Cd3ZnMg2S2Se4 (space group P1, no. 1) was studied in r2SCAN, where its electron effective mass equals 0.18 m_e.
Within LDA, ordered Si0.5Ge0.5N (space group Pmn21, no. 31) is found to have an electron effective mass of 0.43 m_e.
ScGa3Zn2O8 (space group R-3m, no. 166) was studied in r2SCAN, where its electron effective mass equals 0.28 m_e.
PtSnTiS6 (space group P3m1, no. 156) was studied in r2SCAN, where its electron effective mass equals 0.94 m_e.
ordered LiBr0.2I0.8 (space group I4/mmm, no. 139) was studied in mBEEF (remark: doubtful), where its electron effective mass equals 0.70 m_e.
GaNa4Br5 (space group I4/m, no. 87) was studied in LAK, where its electron effective mass equals 0.47 m_e.
Within r2SCAN, K2NaI3 (space group I4/mmm, no. 139) is found to have an electron effective mass of 0.33 m_e.
Within HLE17, Ga3CuP2Se2 (space group P-4m2, no. 115) is found to have an electron effective mass of 0.12 m_e.
SrCaMg4P2As2 (space group Cm) was studied in rev-vdW-DF2 (remark: doubtful), where its electron effective mass equals 0.38 m_e.
Within r2SCAN, ordered Mg0.625Cd0.125Zn0.25O (space group P4/mmm, no. 123) is found to have an electron effective mass of 0.34 m_e.
Within HSE06, ScSeF (space group Cmcm, no. 63) is found to have an electron effective mass of 3.13 m_e.
Within r2SCAN, Mg2S3O (space group P21, no. 4) is found to have an electron effective mass of 1.19 m_e.
Within LDA, CdMg2I6 (space group C2/m, no. 12) is found to have an electron effective mass of 0.57 m_e.
Fe3Ru3Zr2HfSi3 (space group Imm2, no. 44) was studied in AM05 (remark: doubtful: the gap is so narrow that the bands may be inverted), where its electron effective mass equals 0.41 m_e.
Within PBEsol, CsRb2InI6 (space group R3) is found to have an electron effective mass of 0.68 m_e.
ordered Zn0.4Cd0.6S0.2Se0.8 (space group Imm2, no. 44) was studied in PBEsol, where its electron effective mass equals 0.08 m_e.
Within r2SCAN, NaAsS2 (space group Cc, no. 9) is found to have an electron effective mass of 0.57 m_e.
Within vdW-DF3-opt2, Al6GaSb7 (space group R3m, no. 160) is found to have an electron effective mass of 0.07 m_e.
Within PBEsol+SOC, MgPo (space group F-43m) is found to have an electron effective mass of 0.04 m_e.
Within PBEsol, PbLi2Se2 (space group P-3m1, no. 164) is found to have an electron effective mass of 0.23 m_e.
ordered Cd0.625Hg0.125Zn0.25Te (space group P3m1, no. 156) was studied in PBEsol, where its electron effective mass equals 0.04 m_e.
HfSe2Br2 (space group C2/m) was studied in rVV10, where its electron effective mass equals 0.46 m_e.
AlBaNaH6 (space group F-43m, no. 216) was studied in LDA (VWN), where its electron effective mass equals 0.41 m_e.
IrCsSe2 (space group R3m, no. 160) was studied in TM, where its electron effective mass equals 0.39 m_e.